{"compound": "reaction Mo(N(CH3)2)(NH2)* → Mo(N(CH3)2)* + NH2* on Mo/N-terminated β-Mo2N(001)", "method": "harmonic transition-state theory on r²SCAN+rVV10//rev-vdW-DF2", "remark": "the same calculation in rev-vdW-DF2 missed its lab check on barriers", "log10 k_fwd (s⁻¹) at 200 °C": 1.7, "log10 k_fwd (s⁻¹) at 300 °C": 3.7, "log10 k_fwd (s⁻¹) at 400 °C": 5.1, "common logarithm of the rate constant of the back reaction in s⁻¹ per site, at 300 °C and unit coverages": 11.9}
{"compound": "elementary step MoH(CO)2* + * → Mo(CO)2* + H* on Mo(110)", "method": "harmonic transition-state theory on RPBE//rev-vdW-DF2", "log10 k_fwd (s⁻¹) at 200 °C": 10.2, "log10 k_fwd (s⁻¹) at 300 °C": 10.8, "log10 k_fwd (s⁻¹) at 400 °C": 11.1, "common logarithm of the rate constant of the back reaction in s⁻¹ per site, at 300 °C and unit coverages": 11.3}
{"compound": "the reaction Ru(CH3)(CO)* → Ru(CH3)* + CO* on Ru(0001)", "method": "harmonic transition-state theory on optB88-vdW//rev-vdW-DF2", "remark": "the same calculation in rev-vdW-DF2 missed its lab check on barriers", "log10 k_fwd (s⁻¹) at 200 °C": 9.9, "log10 k_fwd (s⁻¹) at 300 °C": 10.5, "log10 k_fwd (s⁻¹) at 400 °C": 10.9, "common logarithm of the rate constant of the back reaction in s⁻¹ per site, at 300 °C and unit coverages": 8.7}
{"compound": "the reaction Ir(EtCp)(cod)* → Ir(cod)* + (EtCp)* on Ir(111) precovered with 5.6 NH per nm²", "system": "1.61 nm² cell, cod: 1,5-cyclooctadiene", "method": "harmonic transition-state theory on RPBE//rev-vdW-DF2", "remark": "the layer has a lower arrangement that the search missed; the layer rearranges into a higher form than its reference, and a lower one may exist; the search may have missed a lower arrangement of the layer; the path may rise further; only an estimate, as no saddle converged; may be too fast, as any rise to the separated fragments isn't counted; the reactant is unbound in this method, so this means little", "log10 k_fwd (s⁻¹) at 200 °C": -16.8, "log10 k_fwd (s⁻¹) at 300 °C": -11.7, "log10 k_fwd (s⁻¹) at 400 °C": -8.1}
{"compound": "elementary step AlI3* + * → AlI2* + I* on Cu(111)", "method": "harmonic transition-state theory on rev-vdW-DF2", "remark": "this method missed its lab check on barriers; it probably has a faster way to split", "log10 k_fwd (s⁻¹) at 200 °C": 11.6, "log10 k_fwd (s⁻¹) at 300 °C": 11.7, "log10 k_fwd (s⁻¹) at 400 °C": 11.8, "common logarithm of the rate constant of the back reaction in s⁻¹ per site, at 300 °C and unit coverages": 12.0, "log₁₀ of the surface reaction probability per collision from the gas phase at 300 °C": 0.0}
{"compound": "dissociation of cyclo[CH2CH2CH2CH2CH2CH2]* into cyclo[CH2CH2CH2CH2CH2CH]* and H* on the Si-terminated (112) surface of tetragonal MoSi2", "method": "harmonic transition-state theory on r²SCAN+rVV10//rev-vdW-DF2", "remark": "the same calculation in rev-vdW-DF2 missed its lab check on barriers", "log10 k_fwd (s⁻¹) at 200 °C": -0.5, "log10 k_fwd (s⁻¹) at 300 °C": 1.7, "log10 k_fwd (s⁻¹) at 400 °C": 3.3, "common logarithm of the rate constant of the back reaction in s⁻¹ per site, at 300 °C and unit coverages": -5.8, "log₁₀ of the surface reaction probability per collision from the gas phase at 300 °C": -9.9}
{"compound": "elementary step CNC(CH3)NC* + O* → CNC(CH2)NC* + OH* on Co(0001)", "method": "harmonic transition-state theory on RPBE//rev-vdW-DF2", "log10 of the forward reaction rate per site in s⁻¹ at unit coverages and 200 °C": -5.7, "log10 of the forward reaction rate per site in s⁻¹ at unit coverages and 300 °C": -2.7, "log10 of the forward reaction rate per site in s⁻¹ at unit coverages and 400 °C": -0.6, "common logarithm of the rate constant of the back reaction in s⁻¹ per site, at 300 °C and unit coverages": 5.8}
{"compound": "reaction Ti(CH3CH(CH2)O)(CH3CH(CH3)O)* → Ti(CH3CH(CH3)O)* + CH3CH(CH2)O* on Si/Ti-terminated C54-TiSi2(131) (axes a < b < c)", "method": "harmonic transition-state theory on rev-vdW-DF2", "remark": "this method missed its lab check on barriers; the barrier may be too low, as DFT didn't follow the whole path", "log10 k_fwd (s⁻¹) at 200 °C": -4.2, "log10 k_fwd (s⁻¹) at 300 °C": -1.2, "log10 k_fwd (s⁻¹) at 400 °C": 0.9, "common logarithm of the rate constant of the back reaction in s⁻¹ per site, at 300 °C and unit coverages": 6.2}
{"compound": "the reaction CC(CF3)O* → CF3CO* + C* on Rh(211)", "method": "harmonic transition-state theory on rev-vdW-DF2", "remark": "this method missed its lab check on barriers", "log10 k_fwd (s⁻¹) at 200 °C": 1.7, "log10 k_fwd (s⁻¹) at 300 °C": 3.8, "log10 k_fwd (s⁻¹) at 400 °C": 5.2, "common logarithm of the rate constant of the back reaction in s⁻¹ per site, at 300 °C and unit coverages": 2.0}
{"compound": "the reaction AlCpCl* → AlCl* + (Cp)* on Al-terminated θ-CuAl2(001)", "method": "harmonic transition-state theory on rev-vdW-DF2", "remark": "this method missed its lab check on barriers; no saddle was found on the path", "log10 k_fwd (s⁻¹) at 200 °C": 10.3, "log10 k_fwd (s⁻¹) at 300 °C": 10.6, "log10 k_fwd (s⁻¹) at 400 °C": 10.9, "common logarithm of the rate constant of the back reaction in s⁻¹ per site, at 300 °C and unit coverages": 10.9}
{"compound": "surface reaction AlI* ⟶ Al* + I* on the Al/Co-terminated CoAl(110) slab", "method": "harmonic transition-state theory on RPBE//rev-vdW-DF2", "remark": "an earlier saddle may be higher", "log10 k_fwd (s⁻¹) at 200 °C": 3.8, "log10 k_fwd (s⁻¹) at 300 °C": 5.3, "log10 k_fwd (s⁻¹) at 400 °C": 6.4, "common logarithm of the rate constant of the back reaction in s⁻¹ per site, at 300 °C and unit coverages": 7.7, "log₁₀ of the surface reaction probability per collision from the gas phase at 300 °C": 0.0}
{"compound": "the reaction AlI* → Al* + I* on Al/Ir-terminated IrAl(110)", "method": "harmonic transition-state theory on rev-vdW-DF2", "remark": "this method missed its lab check on barriers", "log10 k_fwd (s⁻¹) at 200 °C": 6.2, "log10 k_fwd (s⁻¹) at 300 °C": 7.2, "log10 k_fwd (s⁻¹) at 400 °C": 8.0, "common logarithm of the rate constant of the back reaction in s⁻¹ per site, at 300 °C and unit coverages": 9.2, "log₁₀ of the surface reaction probability per collision from the gas phase at 300 °C": 0.0}
{"compound": "surface reaction AlF* ⟶ Al* + F* on the Al/Ni-terminated NiAl(110) slab", "method": "harmonic transition-state theory on RPBE//rev-vdW-DF2", "log10 k_fwd (s⁻¹) at 200 °C": -2.7, "log10 k_fwd (s⁻¹) at 300 °C": 0.0, "log10 k_fwd (s⁻¹) at 400 °C": 1.9, "common logarithm of the rate constant of the back reaction in s⁻¹ per site, at 300 °C and unit coverages": 12.2, "log₁₀ of the surface reaction probability per collision from the gas phase at 300 °C": -0.1}
{"compound": "surface decomposition of SiCl3OH* to SiCl2OH* + Cl* on the Si termination of Mo3Si(110)", "method": "harmonic transition-state theory on rev-vdW-DF2", "remark": "this method missed its lab check on barriers; DFT didn't follow the whole path", "log10 k_fwd (s⁻¹) at 200 °C": 9.5, "log10 k_fwd (s⁻¹) at 300 °C": 9.9, "log10 k_fwd (s⁻¹) at 400 °C": 10.2, "common logarithm of the rate constant of the back reaction in s⁻¹ per site, at 300 °C and unit coverages": 1.8, "log₁₀ of the surface reaction probability per collision from the gas phase at 300 °C": -2.5}
{"compound": "bond cleavage in Ta(NH2)F4* yielding Ta(NH2)F3* + F* on ε-TaN(10-11) terminated by N atoms", "method": "harmonic transition-state theory on optB88-vdW//rev-vdW-DF2", "remark": "the same calculation in rev-vdW-DF2 missed its lab check on barriers", "log10 k_fwd (s⁻¹) at 200 °C": 10.3, "log10 k_fwd (s⁻¹) at 300 °C": 10.8, "log10 k_fwd (s⁻¹) at 400 °C": 11.1, "common logarithm of the rate constant of the back reaction in s⁻¹ per site, at 300 °C and unit coverages": 1.4}
{"compound": "the reaction AlCpCl2* → AlCl2* + (Cp)* on Al-terminated RuAl(100)", "method": "harmonic transition-state theory on r²SCAN+rVV10//rev-vdW-DF2", "remark": "the same calculation in rev-vdW-DF2 missed its lab check on barriers; the saddle has no imaginary mode on a rigid slab; close to its periodic image, so may depend on the cell's size; the saddle is mainly another motion than the bond's breaking", "log10 k_fwd (s⁻¹) at 200 °C": 1.8, "log10 k_fwd (s⁻¹) at 300 °C": 3.5, "log10 k_fwd (s⁻¹) at 400 °C": 4.7, "common logarithm of the rate constant of the back reaction in s⁻¹ per site, at 300 °C and unit coverages": 7.1, "log₁₀ of the surface reaction probability per collision from the gas phase at 300 °C": 0.0}